Relaxed structures from a DFT study of B on Si's site next to Y on Hf's site in HfSiO4 (I41/amd)

They can include metastable forms and reference structures, such as a clean host or a free molecule. Learned potentials proposed many of the starting structures, and made any amorphous part.

A periodic cell (BHf29O120Si29Y, charge -2), relaxed in DD-r2SCAN (26.9% exact exchange):
180
Lattice="9.8282 3.2761 8.9057 3.2761 -9.8282 -8.9057 -3.2761 9.8282 -8.9057" pbc="T T T"
O -0.002 1.197 -15.91
Si 0.002 -0.006 -14.838
O 1.203 -3.291 -14.423
O 1.198 -0.022 -13.76
Hf 3.274 0.009 -13.357
Si -0.035 3.269 -13.356
O 3.272 -2.075 -12.943
O 3.251 2.018 -12.83
O -0.017 2.062 -12.277
O -0.012 4.477 -12.283
Si 3.275 -3.276 -11.873
Si 3.266 3.278 -11.846
O 4.485 -0.011 -11.45
O -2.065 6.539 -11.455
O 2.054 -0.037 -11.434
O 2.068 -3.272 -10.805
O 4.483 -3.275 -10.807
O 2.057 3.275 -10.77
O 4.472 3.277 -10.778
Hf 6.559 3.279 -10.531
Si 3.278 -6.553 -10.387
Si 3.275 -0.006 -10.387
Hf 0.001 3.265 -10.381
O 6.555 -1.183 -9.974
O -0.02 1.193 -9.955
O 6.548 1.231 -10.012
O 0.004 5.337 -9.975
O 3.271 -7.765 -9.328
O 3.256 -5.337 -9.333
O 3.282 -1.21 -9.313
O 3.264 1.203 -9.319
O 3.274 5.35 -9.324
Hf 3.278 -3.278 -8.904
Si 6.545 0.034 -8.924
Hf 3.291 3.276 -8.902
Hf 9.821 3.278 -8.906
Si -0.001 6.541 -8.905
O 1.209 -3.273 -8.487
O 5.346 -3.246 -8.497
O 1.209 3.265 -8.473
O 5.337 3.281 -8.484
O 7.77 3.275 -8.495
O 5.322 -6.542 -7.926
O 5.337 0.047 -7.853
O 7.757 0.049 -7.856
O 1.202 -0.013 -7.839
O -1.211 6.524 -7.841
O 1.209 6.53 -7.842
Hf 3.311 -6.557 -7.411
Si 6.552 -3.213 -7.424
Hf 3.258 0.004 -7.417
Si 0.001 3.263 -7.414
Si 6.556 3.284 -7.443
Hf 3.278 6.553 -7.428
O 3.272 -4.476 -7.009
O 3.279 -2.066 -6.998
O 3.273 2.071 -6.995
O 9.836 2.061 -6.999
O 3.277 4.488 -6.999
O 6.548 -1.984 -6.386
O 6.555 2.088 -6.353
O 6.553 4.485 -6.358
O -0.005 8.546 -6.377
O 6.554 -4.368 -6.327
O -0.003 2.061 -6.342
O 0.004 4.47 -6.347
Hf 6.546 6.545 -5.951
Y 6.632 -6.549 -5.899
Si 3.277 -3.276 -5.934
Hf 6.545 0.031 -5.941
Si 3.278 3.281 -5.932
Hf -0.002 6.531 -5.929
O 4.404 -6.559 -5.539
O 2.059 -0.001 -5.519
O 4.476 0.01 -5.52
O 8.618 0.002 -5.522
O 8.567 6.548 -5.496
O 2.068 6.553 -5.518
O 4.479 6.562 -5.527
O 2.068 -3.285 -4.869
O 4.477 -3.262 -4.859
O 8.627 -3.261 -4.871
O 2.073 3.285 -4.863
O 4.486 3.283 -4.864
O 8.619 3.273 -4.868
O 2.071 9.814 -4.868
Hf 6.555 -3.28 -4.456
Si 3.264 0.004 -4.453
Si 3.276 6.576 -4.451
Si 9.824 -0.023 -4.448
Hf 0.005 3.266 -4.445
Hf 6.555 3.283 -4.447
O 6.547 -1.2 -4.043
O 0.039 1.21 -4.017
O 6.551 1.214 -4.031
O 0.001 5.338 -4.027
O 6.538 5.346 -4.033
O 6.538 7.763 -4.035
O 6.53 -5.291 -3.925
O 9.872 -5.411 -3.466
O 3.271 -1.204 -3.382
O 9.833 -1.233 -3.387
O 3.277 1.214 -3.387
O 9.82 1.189 -3.381
O 3.28 5.362 -3.389
O 3.281 7.785 -3.387
Hf 9.834 -3.367 -3.006
Hf 3.281 -3.279 -2.965
Si 0.02 -0.005 -2.964
Si 6.552 -0.002 -2.971
Hf 3.289 3.289 -2.956
Hf 9.823 3.263 -2.956
Si 6.549 6.556 -2.969
Hf 3.275 9.921 -3.005
O 11.907 -3.29 -2.562
O 7.759 3.275 -2.553
O 5.348 9.841 -2.558
O 7.77 -3.261 -2.547
O 5.339 -3.241 -2.537
O 1.217 3.285 -2.542
O 5.357 3.279 -2.543
O 1.226 0.001 -1.895
O 5.346 -0.001 -1.904
O 7.761 -0.014 -1.906
O 5.344 6.557 -1.902
O 7.758 6.562 -1.905
Si 6.559 -3.268 -1.486
Hf 3.281 0.006 -1.478
Hf 9.826 -0.029 -1.489
Si 6.562 3.276 -1.459
Hf 3.279 6.582 -1.49
Si 6.551 9.826 -1.486
O 9.836 -4.498 -1.101
O 3.269 -2.076 -1.063
O 9.846 -2.082 -1.069
O 3.304 2.076 -1.079
O 9.8 2.054 -1.054
O 3.302 4.499 -1.082
O 6.56 -2.066 -0.41
O 6.582 2.05 -0.425
O 6.584 4.501 -0.424
O 6.543 8.619 -0.419
O 6.565 11.033 -0.418
Si 9.843 -3.297 -0.017
Hf 6.554 0.015 0.001
Si 3.309 3.289 -0.002
Si 9.808 3.26 0.021
Hf 6.55 6.536 0
O 2.072 -0.019 0.414
O 4.483 -0.028 0.414
O 8.624 -0.021 0.416
O 4.482 6.588 0.409
O 8.624 6.556 0.421
O 8.627 -3.296 1.049
O 4.555 3.283 1.01
O 11.043 -3.298 1.06
O 8.613 3.267 1.11
Si 3.276 -0.054 1.488
Si 9.83 -0.005 1.484
Hf 6.547 9.827 1.48
Hf 6.557 3.276 1.64
O 6.549 -1.219 1.907
O 6.564 1.183 1.892
O 6.565 5.369 1.892
O 6.547 7.77 1.904
O 9.831 -1.216 2.546
O 3.279 1.1 2.584
O 9.826 1.196 2.559
Si 6.553 -0.006 2.97
Hf 9.764 3.268 3.008
Si 6.556 6.558 2.969
O 5.536 3.277 3.486
O 7.777 3.274 3.506
O 7.768 -0.009 4.026
O 7.771 6.561 4.025
B 6.614 3.276 4.447
Hf 9.828 -0.003 4.454
O 9.868 2.056 4.887
O 6.593 2.137 5.439
O 8.653 3.268 7.013

A periodic cell (BHf29O120Si29Y), relaxed in r2SCAN:
180
Lattice="9.8719 3.2906 8.956 3.2906 -9.8719 -8.956 -3.2906 9.8719 -8.956" pbc="T T T"
O -0.002 1.207 -16.009
Si 0.007 -0.003 -14.927
O 1.217 -3.306 -14.506
O 1.214 -0.005 -13.841
Hf 3.296 -0.001 -13.439
Si -0.06 3.284 -13.428
O 3.291 -2.08 -13.02
O 3.34 2.04 -12.931
O -0.027 4.502 -12.354
O -0.023 2.071 -12.344
Si 3.287 -3.288 -11.939
Hf 0.008 -0.007 -11.941
Si 3.305 3.288 -11.905
O 2.07 -0.016 -11.508
O 4.515 -0.023 -11.517
O -2.083 6.597 -11.534
O 2.073 -3.28 -10.863
O 4.502 -3.292 -10.865
O 2.066 3.286 -10.851
O 4.495 3.29 -10.801
Si 3.278 -6.587 -10.45
Si 3.297 -0.005 -10.45
Hf -0.004 3.286 -10.447
Hf 6.57 3.295 -10.411
O 6.597 -1.208 -10.034
O -0.021 1.208 -10.007
O 6.588 1.216 -10.028
O -0.005 5.359 -10.038
O 3.265 -7.804 -9.38
O 3.263 -5.363 -9.388
O 3.301 -1.216 -9.366
O 3.296 1.208 -9.369
O 3.287 5.37 -9.367
Hf 3.291 -9.871 -8.954
Hf 3.291 -3.296 -8.956
Si 6.601 0.003 -8.958
Si -0.003 6.57 -8.959
Hf 3.285 3.294 -8.946
O 1.213 -3.282 -8.536
O 5.367 -3.269 -8.543
O 1.207 3.283 -8.533
O 5.361 3.292 -8.51
O 7.798 3.291 -8.522
O 5.324 -6.579 -7.963
O 1.232 -0.006 -7.873
O 5.383 0.017 -7.886
O 7.812 0.017 -7.88
O -1.218 6.553 -7.885
O 1.212 6.559 -7.885
Hf 3.286 -6.583 -7.462
Si 6.583 -3.239 -7.464
Hf 3.335 -0.001 -7.485
Si -0.009 3.278 -7.464
Si 6.583 3.298 -7.451
Hf 3.281 6.587 -7.459
O 3.279 -4.498 -7.054
O 3.296 -2.068 -7.04
O 3.281 2.07 -7.041
O 9.888 2.069 -7.043
O 3.278 4.507 -7.041
O 6.598 -4.411 -6.365
O 6.584 -2.013 -6.405
O -0.006 2.053 -6.394
O 6.587 2.086 -6.376
O -0.01 4.482 -6.378
O 6.575 4.514 -6.381
O -0.005 8.59 -6.412
Y 6.547 -6.583 -5.953
Si 3.289 -3.29 -5.971
Hf 0.127 -0.003 -5.967
Hf 6.601 0.016 -5.963
Si 3.282 3.29 -5.97
Hf -0.003 6.562 -5.969
Hf 6.557 6.588 -5.975
O 4.404 -6.588 -5.573
O 2.102 -0.003 -5.554
O 4.519 0.008 -5.56
O 2.067 6.584 -5.553
O 4.489 6.593 -5.556
O 8.667 0.001 -5.548
O 8.588 6.58 -5.532
O 2.068 -3.279 -4.9
O 4.499 -3.294 -4.889
O 8.665 -3.314 -4.89
O 2.064 3.279 -4.895
O 4.498 3.295 -4.897
O 8.661 3.289 -4.902
O 2.085 9.897 -4.893
Hf 6.584 -3.294 -4.481
Si 3.326 0.001 -4.471
Si 9.879 -0.015 -4.47
Hf -0.012 3.296 -4.475
Hf 6.582 3.298 -4.49
Si 3.279 6.599 -4.475
O 6.585 -1.212 -4.063
O -0.057 1.192 -4.099
O 6.587 1.22 -4.054
O -0.008 5.359 -4.051
O 6.559 5.368 -4.058
O 6.553 7.804 -4.055
O 6.632 -5.336 -3.974
O 3.3 -1.216 -3.406
O 9.88 -1.234 -3.402
O 3.297 1.219 -3.41
O 9.874 1.203 -3.393
O 3.279 5.378 -3.407
O 3.29 7.818 -3.404
O 9.862 -5.432 -3.348
Hf 3.293 -3.298 -2.985
Hf 9.864 -3.326 -2.992
Si 6.585 -0.002 -2.986
Hf 3.286 3.3 -2.988
Si 6.569 6.584 -2.986
Hf 3.287 9.912 -2.993
O 5.362 -3.28 -2.561
O 7.802 -3.268 -2.556
O 11.942 -3.306 -2.581
O 1.205 3.272 -2.571
O 5.366 3.292 -2.586
O 7.804 3.292 -2.599
O 5.365 9.891 -2.573
O 1.212 0.003 -1.944
O 5.367 0.001 -1.913
O 7.797 -0.01 -1.908
O 5.36 6.581 -1.907
O 7.787 6.59 -1.913
Si 6.58 -3.29 -1.491
Hf 3.288 -0.001 -1.495
Hf 9.872 -0.01 -1.491
Si 6.591 3.291 -1.537
Hf 3.285 6.593 -1.494
Si 6.58 9.882 -1.495
O 9.868 -4.497 -1.064
O 3.283 -2.084 -1.077
O 9.877 -2.072 -1.076
O 3.307 2.075 -1.093
O 9.846 2.073 -1.053
O 3.304 4.509 -1.093
O 6.614 2.079 -0.455
O 6.614 4.502 -0.454
O 6.574 -2.077 -0.409
O 6.578 8.662 -0.423
O 6.589 11.09 -0.415
Si 9.867 -3.28 0.004
Hf 6.578 -0.015 -0.007
Si 3.289 3.292 -0.014
Si 9.868 3.285 0.022
Hf 6.574 6.598 -0.01
O 2.079 -0.016 0.4
O 4.504 -0.023 0.404
O 8.652 -0.002 0.42
O 4.504 6.603 0.409
O 8.648 6.578 0.418
O 4.546 3.291 1.025
O 8.646 -3.278 1.075
O 11.076 -3.281 1.083
O 8.678 3.287 1.154
Hf 6.579 3.292 1.363
Si 3.291 -0.054 1.486
Si 9.868 0.006 1.491
Hf 6.588 9.868 1.499
O 6.575 -1.196 1.915
O 6.579 1.235 1.876
O 6.577 5.348 1.876
O 6.576 7.779 1.912
O 9.86 -1.199 2.576
O 3.306 1.117 2.587
O 9.87 1.231 2.563
Si 6.579 0.035 2.976
Si 6.577 6.548 2.975
O 5.855 3.294 3.495
O 7.383 3.293 3.544
O 7.795 0.046 4.053
O 7.793 6.538 4.05
Hf 9.865 -0.008 4.477
B 6.597 3.293 4.839
O 9.818 2.097 4.857
O 6.569 2.146 5.606
Si 9.843 3.29 5.969
O 8.657 3.285 7.065

A periodic cell (BHf29O120Si29Y, charge -1, net moment 1 μB), relaxed in r2SCAN:
180
Lattice="9.8719 3.2906 8.956 3.2906 -9.8719 -8.956 -3.2906 9.8719 -8.956" pbc="T T T"
O 0.001 1.205 -16.004
Si 0.007 -0.006 -14.925
O 1.213 -3.309 -14.508
O 1.213 -0.014 -13.839
Hf 3.296 0.004 -13.436
Si -0.035 3.283 -13.431
O 3.29 -2.081 -13.019
O 3.311 2.034 -12.92
O -0.014 4.5 -12.353
O -0.014 2.069 -12.345
Si 3.29 -3.289 -11.94
Si 3.297 3.29 -11.909
O 2.066 -0.025 -11.506
O 4.51 -0.017 -11.515
O -2.074 6.578 -11.525
O 2.076 -3.285 -10.864
O 4.505 -3.288 -10.866
O 2.067 3.288 -10.843
O 4.496 3.29 -10.819
Hf 6.584 3.294 -10.512
Si 3.289 -6.583 -10.447
Si 3.292 -0.005 -10.447
Hf 0.002 3.283 -10.444
O 6.59 -1.198 -10.031
O -0.024 1.204 -10.01
O 6.581 1.228 -10.05
O 0.001 5.359 -10.035
O 3.283 -7.801 -9.378
O 3.273 -5.36 -9.384
O 3.291 -1.215 -9.363
O 3.28 1.209 -9.367
O 3.29 5.372 -9.371
Hf 3.294 -3.294 -8.955
Si 6.583 0.02 -8.965
Hf 3.3 3.293 -8.95
Hf 9.87 3.291 -8.954
Si 0 6.57 -8.956
O 1.217 -3.285 -8.536
O 5.369 -3.264 -8.546
O 1.214 3.282 -8.529
O 5.362 3.294 -8.526
O 7.805 3.29 -8.539
O 5.344 -6.575 -7.959
O 1.201 -0.009 -7.867
O 5.365 0.033 -7.89
O 7.8 0.034 -7.888
O -1.217 6.553 -7.884
O 1.217 6.56 -7.884
Hf 3.312 -6.585 -7.455
Si 6.584 -3.233 -7.466
Hf 3.293 0.002 -7.468
Si -0.002 3.278 -7.46
Si 6.586 3.299 -7.474
Hf 3.29 6.587 -7.464
O 3.287 -4.499 -7.052
O 3.294 -2.071 -7.04
O 3.283 2.076 -7.039
O 9.885 2.067 -7.041
O 3.288 4.511 -7.042
O 6.595 -4.401 -6.365
O 6.581 -2.002 -6.413
O -0.006 2.061 -6.385
O 6.586 2.091 -6.385
O 0 4.488 -6.38
O 6.582 4.51 -6.389
O -0.002 8.587 -6.411
Si 3.293 -3.291 -5.969
Hf 6.582 0.024 -5.97
Si 3.289 3.295 -5.969
Hf -0.001 6.561 -5.966
Hf 6.573 6.58 -5.981
Y 6.629 -6.58 -5.941
Hf 0.001 -0.006 -5.947
O 4.431 -6.588 -5.571
O 2.067 -0.002 -5.553
O 4.498 0.009 -5.558
O 8.659 -0.001 -5.552
O 2.074 6.587 -5.553
O 4.499 6.596 -5.559
O 8.607 6.578 -5.533
O 2.074 -3.293 -4.897
O 4.502 -3.284 -4.887
O 8.666 -3.298 -4.896
O 2.074 3.294 -4.893
O 4.504 3.297 -4.896
O 8.661 3.288 -4.897
O 2.085 9.882 -4.894
Hf 6.587 -3.293 -4.482
Si 3.288 0.003 -4.478
Si 9.872 -0.023 -4.472
Hf -0.001 3.288 -4.472
Hf 6.585 3.298 -4.486
Si 3.289 6.608 -4.476
O 6.58 -1.209 -4.066
O 0.013 1.209 -4.06
O 6.582 1.221 -4.057
O 0 5.36 -4.052
O 6.568 5.367 -4.06
O 6.567 7.8 -4.058
O 6.604 -5.325 -3.965
O 9.896 -5.437 -3.42
O 3.289 -1.213 -3.403
O 9.878 -1.241 -3.403
O 3.29 1.221 -3.409
O 9.87 1.197 -3.397
O 3.29 5.384 -3.409
O 3.295 7.824 -3.404
Hf 9.873 -3.367 -3.009
Hf 3.297 -3.295 -2.984
Si 0.007 -0.003 -2.979
Si 6.583 -0.001 -2.988
Hf 3.295 3.303 -2.986
Hf 9.874 3.279 -2.981
Si 6.577 6.583 -2.987
Hf 3.29 9.952 -3.008
O 5.364 -3.269 -2.558
O 7.807 -3.27 -2.561
O 11.953 -3.305 -2.578
O 1.218 3.29 -2.564
O 5.372 3.294 -2.575
O 7.799 3.29 -2.583
O 5.37 9.886 -2.573
O 1.23 0.001 -1.915
O 5.369 0.002 -1.913
O 7.797 -0.009 -1.912
O 5.367 6.582 -1.909
O 7.793 6.587 -1.912
Si 6.587 -3.286 -1.493
Hf 3.295 0.002 -1.49
Hf 9.873 -0.024 -1.496
Si 6.59 3.291 -1.505
Hf 3.291 6.608 -1.499
Si 6.582 9.875 -1.494
O 9.876 -4.51 -1.088
O 3.288 -2.083 -1.073
O 9.886 -2.081 -1.075
O 3.313 2.08 -1.092
O 9.843 2.065 -1.058
O 3.31 4.518 -1.094
O 6.584 -2.074 -0.41
O 6.607 2.073 -0.435
O 6.608 4.508 -0.434
O 6.576 8.658 -0.419
O 6.594 11.085 -0.415
Si 9.881 -3.297 -0.007
Hf 6.584 -0.002 -0.004
Si 3.302 3.3 -0.016
Si 9.854 3.278 0.019
Hf 6.58 6.583 -0.006
O 2.083 -0.018 0.409
O 4.51 -0.022 0.411
O 8.659 -0.012 0.417
O 4.508 6.607 0.409
O 8.657 6.581 0.419
O 4.564 3.295 1.011
O 8.659 -3.295 1.066
O 11.09 -3.299 1.076
O 8.646 3.284 1.127
Si 3.295 -0.054 1.492
Si 9.873 0 1.492
Hf 6.569 3.291 1.474
Hf 6.581 9.867 1.495
O 6.579 -1.204 1.914
O 6.598 1.221 1.891
O 6.598 5.36 1.891
O 6.577 7.786 1.911
O 9.871 -1.212 2.568
O 3.306 1.114 2.593
O 9.867 1.216 2.569
Si 6.585 0.021 2.983
Si 6.585 6.561 2.981
O 5.702 3.292 3.499
O 7.773 3.291 3.633
O 7.804 0.02 4.053
O 7.804 6.563 4.051
Hf 9.871 -0.006 4.479
B 6.662 3.292 4.623
O 9.887 2.076 4.895
O 6.603 2.149 5.535
O 8.682 3.284 7.06

A periodic cell (BHf29O120Si29Y, charge -2), relaxed in r2SCAN:
180
Lattice="9.8719 3.2906 8.956 3.2906 -9.8719 -8.956 -3.2906 9.8719 -8.956" pbc="T T T"
O -0.002 1.204 -16.002
Si 0.002 -0.006 -14.922
O 1.211 -3.305 -14.507
O 1.206 -0.022 -13.835
Hf 3.288 0.009 -13.433
Si -0.035 3.283 -13.432
O 3.287 -2.082 -13.018
O 3.267 2.025 -12.905
O -0.012 4.499 -12.35
O -0.017 2.069 -12.344
Si 3.289 -3.29 -11.94
Si 3.28 3.292 -11.913
O 2.061 -0.037 -11.501
O 4.507 -0.011 -11.517
O -2.073 6.568 -11.521
O 2.075 -3.286 -10.864
O 4.505 -3.289 -10.867
O 2.064 3.289 -10.83
O 4.494 3.292 -10.838
Hf 6.588 3.294 -10.588
Si 3.292 -6.582 -10.446
Si 3.29 -0.006 -10.445
Hf 0.001 3.28 -10.44
O 6.577 1.239 -10.071
O 6.584 -1.191 -10.031
O -0.021 1.201 -10.014
O 0.004 5.359 -10.033
O 3.286 -7.801 -9.379
O 3.271 -5.358 -9.384
O 3.296 -1.217 -9.364
O 3.279 1.211 -9.37
O 3.289 5.371 -9.375
Hf 3.293 -3.292 -8.955
Si 6.574 0.035 -8.974
Hf 3.306 3.29 -8.952
Hf 9.864 3.292 -8.956
Si -0.001 6.57 -8.955
O 1.217 -3.287 -8.537
O 5.367 -3.262 -8.547
O 1.216 3.28 -8.524
O 5.358 3.296 -8.534
O 7.806 3.289 -8.545
O 5.344 -6.572 -7.968
O 1.21 -0.012 -7.883
O 5.358 0.048 -7.896
O 7.794 0.05 -7.899
O -1.219 6.553 -7.884
O 1.217 6.558 -7.884
Hf 3.326 -6.586 -7.453
Si 6.581 -3.227 -7.466
Hf 3.272 0.004 -7.459
Si 0 3.277 -7.456
Si 6.585 3.299 -7.485
Hf 3.292 6.582 -7.47
O 3.286 -4.499 -7.051
O 3.294 -2.073 -7.04
O 3.287 2.079 -7.037
O 9.88 2.069 -7.04
O 3.291 4.51 -7.04
O 6.583 -4.389 -6.361
O 6.577 -1.99 -6.421
O -0.003 2.068 -6.376
O 6.584 2.095 -6.387
O 0.004 4.492 -6.381
O 6.582 4.507 -6.392
O -0.005 8.581 -6.412
Si 3.292 -3.291 -5.968
Hf 6.575 0.031 -5.975
Si 3.292 3.296 -5.965
Hf -0.002 6.56 -5.963
Hf 6.575 6.574 -5.985
Y 6.662 -6.578 -5.932
O 4.425 -6.588 -5.573
O 2.066 -0.001 -5.552
O 4.498 0.01 -5.553
O 8.655 0.002 -5.555
O 2.075 6.582 -5.551
O 4.501 6.591 -5.56
O 8.601 6.578 -5.529
O 2.075 -3.3 -4.895
O 4.499 -3.276 -4.884
O 8.663 -3.276 -4.896
O 2.08 3.3 -4.889
O 4.508 3.297 -4.89
O 8.656 3.288 -4.894
O 2.079 9.859 -4.894
Hf 6.584 -3.295 -4.481
Si 3.278 0.004 -4.478
Si 9.868 -0.023 -4.473
Hf 0.005 3.281 -4.47
Hf 6.584 3.298 -4.473
Si 3.29 6.606 -4.475
O 6.577 -1.208 -4.068
O 6.581 1.221 -4.056
O 0.001 5.36 -4.051
O 6.566 5.367 -4.057
O 6.566 7.799 -4.059
O 6.56 -5.313 -3.95
O 0.039 1.218 -4.041
O 9.915 -5.434 -3.485
O 3.286 -1.211 -3.399
O 9.877 -1.24 -3.404
O 3.291 1.221 -3.404
O 9.863 1.196 -3.398
O 3.294 5.384 -3.406
O 3.295 7.822 -3.403
Hf 9.877 -3.383 -3.023
Hf 3.296 -3.294 -2.982
Si 0.02 -0.005 -2.98
Si 6.581 -0.002 -2.987
Hf 3.304 3.303 -2.973
Hf 9.866 3.277 -2.972
Si 6.578 6.585 -2.986
Hf 3.289 9.967 -3.022
O 5.361 -3.256 -2.553
O 7.807 -3.276 -2.563
O 11.958 -3.305 -2.579
O 1.224 3.299 -2.558
O 5.378 3.294 -2.56
O 7.795 3.289 -2.57
O 5.37 9.885 -2.575
O 1.233 0.001 -1.903
O 5.368 -0.002 -1.912
O 7.798 -0.015 -1.915
O 5.365 6.587 -1.911
O 7.795 6.591 -1.914
Si 6.589 -3.283 -1.494
Hf 3.295 0.006 -1.486
Hf 9.87 -0.029 -1.497
Si 6.591 3.29 -1.468
Hf 3.293 6.612 -1.498
Si 6.58 9.87 -1.494
O 9.88 -4.52 -1.109
O 3.284 -2.083 -1.071
O 9.89 -2.089 -1.076
O 3.319 2.083 -1.086
O 9.843 2.061 -1.062
O 3.317 4.521 -1.089
O 6.589 -2.074 -0.41
O 6.611 2.057 -0.426
O 6.613 4.523 -0.425
O 6.572 8.656 -0.419
O 6.595 11.084 -0.419
Si 9.887 -3.311 -0.017
Hf 6.583 0.015 0.001
Si 3.323 3.304 -0.002
Si 9.852 3.274 0.021
Hf 6.579 6.565 -0.001
O 2.079 -0.018 0.414
O 4.506 -0.028 0.414
O 8.66 -0.02 0.416
O 4.504 6.616 0.41
O 8.66 6.586 0.421
O 4.577 3.297 1.019
O 8.663 -3.311 1.056
O 11.095 -3.313 1.068
O 8.649 3.282 1.118
Si 3.291 -0.056 1.496
Si 9.873 -0.004 1.493
Hf 6.576 9.871 1.488
Hf 6.585 3.291 1.647
O 6.578 -1.227 1.916
O 6.594 1.19 1.902
O 6.595 5.39 1.902
O 6.575 7.807 1.913
O 9.874 -1.223 2.562
O 3.294 1.106 2.601
O 9.87 1.204 2.575
Si 6.582 -0.007 2.987
Hf 9.806 3.283 3.025
Si 6.585 6.588 2.985
O 5.56 3.292 3.504
O 7.813 3.288 3.526
O 7.804 -0.007 4.051
O 7.807 6.588 4.05
Hf 9.872 -0.003 4.479
B 6.644 3.29 4.472
O 9.912 2.064 4.913
O 6.622 2.145 5.47
O 8.689 3.282 7.054
